First-principles data

HCN on Rh(111) / detailed balance with unit sticking on optB88-vdW//rev-vdW-DF2 (remark: the same calculation in rev-vdW-DF2 missed its lab check on binding energies) / log₁₀ of the desorption rate coefficient in s⁻¹ at 200 °C: 2.1 / log₁₀ of the desorption rate coefficient in s⁻¹ at 300 °C: 4.7 / log₁₀ of the desorption rate coefficient in s⁻¹ at 400 °C: 6.4
amorphous In-Ga-Zn oxide (In:Ga:Zn = 10:1:1), O atom (neighbours In at 2.11 Å (which has 6 O), In at 2.13 Å (4 O), In at 2.18 Å (6 O), In at 2.26 Å (5 O); 2.7 Å from the defect) at an O vacancy holding two H (charge 0; as two H on metals; the missing O was bonded to 4 In; nearest metals In at 2.1 Å, In at 2.2 Å, In at 2.3 Å, In at 2.3 Å and In at 3.4 Å) / LAK on r2SCAN geometries (remark: such values missed their lab check; a learned potential made the glass) / C_Q (e²qQ/h) of ¹⁷O: -1.74 MHz / EFG asymmetry parameter η: 0.17
beta-Si3N4, (Mg_Si–O_i) defect complex, ground-state configuration in each charge state / HSE06 (remark: not checked against measurements) / relaxation volume in charge state -2 with the Fermi level at the valence band maximum: 11.2 Å3 / relaxation volume of the defect with charge -2, electron chemical potential at the CBM: 6.8 Å3 / formation energy shift per percent of tensile biaxial (001) strain, q = -2, at EF = EV: -165 meV/% / strain derivative of the defect formation energy for uniaxial stress along [100] (tensile strain positive), charge state -2, EF at the VBM, minimum over defect orientations: -135 meV/% / strain coefficient of the formation energy (tension positive) for uniaxial loading along [100] with free lateral relaxation, most positive over orientations, charge -2, Fermi level at EV: 30 meV/%
decomposition of adsorbed Ru(C2H5)(CO)2 to adsorbed Ru(C2H5)(CO) and adsorbed CO on the Ru(0001) surface / rev-vdW-DF2 (remark: this method puts whole depositions too far uphill) / reaction energy at infinite separation of the adsorbed species: -0.03 eV
gas-phase dissociative ionization e⁻ + disilazane → NSi2H6⁺ (rearranged) + H + 2 e⁻ / B2GP-PLYP-D3(BJ)//ωB97X-D3(BJ) (remark: not checked against measurements) / thermodynamic energy threshold E_thr at 0 K: 10.31 eV
P21/c Hf0.5Zr0.5O2 with 9.38% of the cations replaced by Co, charge-balanced by O vacancies at 4.69% site concentration, cell and ions relaxed to zero stress, single Zr15Hf14Co3O61 SQS cell / HSE06 (remark: not checked against measurements) / mean electronic dielectric constant: 4.30
an O vacancy in amorphous Ga-Zn oxide (Ga:Zn = 1:2), 156-atom sample no. 2 / r2SCAN + transition-state theory (remark: a learned potential made the glass; not checked against measurements; corrected for the glass's own relaxation) / log10 D (cm²/s) at 100 °C, q = +2: -26.3 / log10 D (cm²/s) at 200 °C, q = +2: -21.2 / log10 D (cm²/s) at 300 °C, q = +2: -17.9 / log10 D (cm²/s) at 400 °C, q = +2: -15.5
La/Ta co-substituted Pca2₁ ZrO2 (La on 6.25% of cation sites, Ta on 6.25% of cation sites), no applied stress, random alloy modelled by one Zr28La2Ta2O64 SQS, single-domain, axis convention: 1 the longest axis, 3 parallel to P on the fluorite-referenced branch / HSE06 (remark: not checked against measurements) / stiffness coefficient C11: 308 GPa / stiffness coefficient C22: 385 GPa / stiffness coefficient C33: 375 GPa / stiffness coefficient C23: 130 GPa / stiffness coefficient C13: 92 GPa / stiffness coefficient C12: 122 GPa
orthorhombic Hf0.5Zr0.5O2(100) on amorphous SiO2, Zr atom (bonded to 7 O at 1.99 to 2.60 Å; 2.4 Å from the defect's centre; 3.9 Å into the orthorhombic Hf0.5Zr0.5O2 from the interface) at an O vacancy (charge +2; 1.8 Å into the orthorhombic Hf0.5Zr0.5O2 from the interface) in a stack / r2SCAN ΔSCF on HSE06 geometries (remark: atoms' shifts narrowly missed their lab check; one small model of the interface; the alloy is an ordered stand-in) / core-level Zr 3d binding-energy shift (relative to the mean line inside the orthorhombic Hf0.5Zr0.5O2 without the defect): 0.13 eV
amorphous HfO2 with 6.7 OH groups/nm², C atom (bonded to O and 2 C, and to O of the surface) of intact adsorbed acetone, at a coverage of 0.84/nm² / r2SCAN+rVV10 (remark: one small patch, and a learned potential made the glass; a bond of the surface opens) / bonded C–O distance: 1.40 Å / r(C-C): 1.51 Å / d(C–O_surf): 1.46 Å / perpendicular height above the outermost heavy atom of the adsorbate-free substrate: -0.5 Å
chlorine-passivated Si(100)-2×1 surface with a single Cl on every dimer atom, C atom (in C2H5; bonded to 2 H and C, and to Si of the surface) of reacted AlEt3 (split into C4H10AlCl (with Cl from the slab, with no bond to the surface) and C2H5 (on Si)), at a coverage of 0.85/nm² / r2SCAN on r2SCAN+rVV10 geometries (remark: other products may be lower) / initial-state Bader charge of C (no core hole): -0.66 e / C Bader charge (core-hole state, incl. hole charge): -1.44 e / extra electrons in the adsorbate's Bader volumes with the core hole relative to the ground state (overestimate of charge transfer): 0.32
Ru_Ti defect 0.2 Å beneath the Si/Ti-terminated (0001) surface of Ti5Si3 / BEEF-vdW on rescaled rev-vdW-DF2 geometries (remark: the same calculation in rev-vdW-DF2 missed its lab check on pure metals) / substitution energy E_sub (Ru on the Ti site, elemental solid reference states): -0.13 eV / E_segr from a like site at 5.1 Å depth to this site (negative if exothermic): -0.72 eV
dissociative ionization of gaseous N2O into N2 + O⁺ + 2 e⁻ by electron impact, parent molecule: nitrous oxide / ωB97M-V//ωB97X-D3(BJ) / thermodynamic energy threshold E_thr at 0 K: 15.42 eV
electron-impact cracking of NiH2 gas to NiH⁺ + H + 2e⁻ / PBE0-D3(BJ)//ωB97X-D3(BJ) (remark: not checked against measurements; a ground state's spin is unsure) / thermodynamic energy threshold E_thr at 0 K: 10.45 eV
the gas-phase ion-pair formation e⁻ + AlMe3(AsH3) → AlMe2(AsH3)⁺ + CH3⁻ + e⁻ / r2SCAN-D4//ωB97X-D3(BJ) (remark: not checked against measurements) / thermodynamic energy threshold E_thr at 0 K: 8.78 eV
the gas-phase dissociation AlCl3(thf) → AlCl2(thf) + Cl, thf: tetrahydrofuran / ωB97M-V//ωB97X-D3(BJ) (remark: not checked against measurements) / D_0: 5.50 eV
MoC in P-6m2, vacancy-mediated Co diffusion, replacing carbon, with a carbon-site vacancy as its partner / r2SCAN / Bader charge on Co at the saddle point: -0.50 e / m_Co at the TS: 0.0 Bohr magnetons / defect relaxation volume in the saddle-point configuration: 9.4 Å3 / minimum Co-Mo distance at the transition state: 2.26 Å / minimum Co-C distance at the transition state: 2.84 Å
a parallel bilayer of BN sliding from Ab Bc to Ab Ca stacking, at +4% biaxial strain, sites lettered from the bottom, anions in capitals / LDA (remark: not checked against measurements) / lattice const. (fixed to the 1L value at this strain): 2.589 Å / electrostatic potential step change (top − bottom, in vacuum): -378.5 mV / reversible 2D polarisation P⊥ (half the absolute change in perpendicular dipole moment per unit area): 1.676 pC/m / potential energy barrier for sliding one layer over the other: 5.71 meV per unit cell / interlayer sliding barrier per unit area: 0.983 meV/Å² / peak shear stress between the layers: 329 MPa
SiCl4(a) → SiCl3(a) + Cl(a) on the Si-terminated (111) face of TiSi2, Strukturbericht C54 / r2SCAN+rVV10//rev-vdW-DF2 (remark: the same calculation in rev-vdW-DF2 missed its lab check) / activation energy (Ea) relative to the adsorbed reactant state: 0.75 eV / saddle-point energy with respect to the gaseous reactant: 0.36 eV
gas-phase formation of Nb(CH3)2Cl3 and CH4 from Nb(CH3)3Cl2 and HCl by protonolysis / r2SCAN-D4//ωB97X-D3(BJ) (remark: the same calculation in ωB97M-V missed its lab check on activation energies) / Δ‡H at 298 K (singlet PES, referenced to separated reactants): 18.5 kJ/mol
interfacial N in the Ru(0001)/bcc-Ta(110) coincidence-lattice supercell, areal solute density 1/0.76 nm⁻², commensurate 6:5 surface cells, θ = 19.5°, ε(Ta) = 0.2%, -1.8% / r2SCAN (remark: not checked against measurements; an idealized interface, with no sites tried inside the Ta; the conductor would break within itself first) / free surface segregation energy, bulk Ru interstitial site → Ru fracture surface (negative when surface-bound): -3.07 eV
an isolated pair of neutral B and Mo atoms, lowest electronic state found, positive if the Mo end is positive / scalar-relativistic r2SCAN / dipole moment with the atoms 0.125 Å apart: 1.11 D / dipole moment with the atoms 0.15 Å apart: 1.03 D / dipole moment with the atoms 0.2 Å apart: 1.03 D / dipole moment with the atoms 0.25 Å apart: 1.08 D / dipole moment with the atoms 0.3 Å apart: 1.26 D / dipole moment with the atoms 0.35 Å apart: 1.26 D
acid hydrolysis of the Si–N bond of Si(NH2)2-NH in the Si(NH2)2NH(SiH2NH) ring (silicon nitride cluster model) with H3O⁺ in aqueous solution, microsolvated by 3 extra waters, 1 mol/L etchant, associative route / ωB97M-V/C-PCM//B3LYP-D4 (remark: this method missed its lab check) / ΔG(separated reactants → reactant complex) at 25 °C: -17.4 kJ/mol / relative Gibbs energy of TS1 (Si-O formation, 25 °C, separated reactants taken as zero): -2.5 kJ/mol / G_rel of the 1st intermediate (adduct, T = 25 °C, referenced to separated reactants): -8.0 kJ/mol / ΔG of the second intermediate vs. separated reactants (adduct, 25 °C): -1.2 kJ/mol / free energy of adduct intermediate IM3 with respect to the isolated reactants at 25 °C: -67.2 kJ/mol / Gibbs energy ΔG of the 2-fold H-transfer transition state TS4 referenced to the separate reactants at 25 °C: -45.9 kJ/mol
isolated neutral Zn–Os diatomic system, unrestricted formalism, lowest electronic state obtained / scalar-relativistic r2SCAN / net number of unpaired electrons at 1.4 Å: 2 / net number of unpaired electrons at 1.5 Å: 2 / net number of unpaired electrons at 1.6 Å: 2 / net number of unpaired electrons at 1.8 Å: 4 / net number of unpaired electrons at 2 Å: 4 / net number of unpaired electrons at 2.2 Å: 4
amorphous In-Ga-Zn oxide (In:Ga:Zn = 1:4:1), O atom (bonded to 2 Ga and 2 Zn; 3.61 Å from the defect) at interstitial H (charge -1; as a hydroxyl; nearest metals Ga at 2.4 Å, Ga at 2.4 Å, Ga at 2.5 Å, In at 2.7 Å and In at 2.9 Å) / r2SCAN (remark: such values missed their lab check; a learned potential made the glass; metals trap two of the electrons, and in HSE06 such forms are almost never as stable as charge +1; includes a lasting rearrangement of the glass) / C_Q (e²qQ/h) of ¹⁷O: 2.75 MHz / EFG asymmetry parameter η: 0.62
tantalum and nitrogen co-doped monoclinic HfO2 (P21/c) with cation-site and anion-site dopant fractions of 12.5% and 6.25% respectively, cell and ions relaxed to zero stress, single Hf28Ta4O60N4 SQS cell / r2SCAN+rVV10 / volumetric mass density: 10.280 g/cm3 / effective polar phonon frequency: 348 cm-1
dissociative ionization of gaseous HfF(NH2) into Hf(NH2) + F⁺ + 2 e⁻ by electron impact / CCSD(T)//ωB97X-D3(BJ) (remark: not checked against measurements; the spin-orbit correction may lower a closed shell slightly too much) / thermodynamic energy threshold E_thr at 0 K: 24.25 eV
amorphous indium-gallium oxide (3:1 In:Ga), O atom (bonded to 3 In and 1 Ga; 3.63 Å from the defect) at interstitial H (charge +1; as a hydroxyl; nearest metals In at 2.5 Å, In at 2.6 Å, In at 2.8 Å, In at 2.9 Å and In at 2.9 Å) / HSE06 on r2SCAN geometries (remark: such values missed their lab check; a learned potential made the glass) / C_Q (e²qQ/h) of ¹⁷O: 4.06 MHz
SiOCN glass (H atomic fraction 11%, model stoichiometry Si40O40N18C10H14), reaction Si-N + NH3 → Si-NH2 + H-N of one molecule with one Si-N bond, at one 1.73 Å bond picked as typical, with the attacked Si bonded to 2 O, 1 N and 1 C, and the leaving N to 3 Si at angles of 116° and 118° to the bond, with the molecule beside it, before it reacts / r2SCAN+rVV10 (remark: the glass is a bond-switching model) / Bader effective charge of the Si being attacked: 3.09 e / Bader charge of the leaving nitrogen: -2.32 e / Bader charge of the nitrogen from the molecule: -1.20 e / Bader charge of the transferred hydrogen: 0.40 e
bare Cu(111), reaction HfCl4 → HfCl3* + Cl* at a full inhibitor layer of diethyl sulfide (bound by Et2S → C4H9S* + ½ H2; 2.7 per nm²), less one molecule per cell,, 1.48 nm² cell / r2SCAN+rVV10 (remark: the inhibitors move aside, over an unknown barrier) / Bader charge of the reacting Cu atom at the transition state: 0.02 e / Bader charge of the reacting Hf atom at the transition state: 2.19 e / Bader charge of the reacting Cl atom at the transition state: -0.61 e
Zr5Ni4Al in P4/m, r2SCAN structure / r2SCAN + spin-orbit coupling + Boltzmann transport with a constant mean free path (remark: the same calculation in r2SCAN missed its lab check) / effective carrier density derived from the magnitude of the averaged Hall coefficient at 295 K: 1.52 ×10²² cm⁻³ / μH/λ at 295 K (mean free path λ in nm): 2.02 cm² V⁻¹ s⁻¹
zinc-blende SiGe, (V_Si–H_i) defect complex, an ordered alloy, charge 0, spin 1/2, about Cs symmetry, nucleus: Si with 4 Ge at 2.40 to 2.41 Å, 6.08 Å from the atom with the most spin, mean of 2 alike / r2SCAN on HSE06 geometries / spin-up minus spin-down electron count in the atom's Voronoi cell: 0.020 electrons